1. bare Mo(110), surface Mo atom (bonded to 10 Mo, and to I of the adsorbate; level with the adsorbate-free surface's top heavy atom; one of 6 alike) beside reacted SiH2I2 (split into Si (on Mo), 2 × H (on Mo) and 2 × I (on Mo)), coverage 0.89 per nm²: r²SCAN ΔSCF on r²SCAN+rVV10 geometries (remark: its lab check passed, but had no case like this; other products may be lower) binding energy Eb of the molybdenum 3d5/2 level with respect to the Fermi energy after calibration to one experimental line 227.65 eV, Mo 3d5/2 chemical shift referenced to the substrate's own Mo 3d5/2 line -0.25 eV, initial-state contribution to the Mo 3d5/2 core-level shift relative to the substrate peak -0.12 eV, final-state (screening) contribution to the Mo 3d5/2 binding energy shift from the substrate line -0.13 eV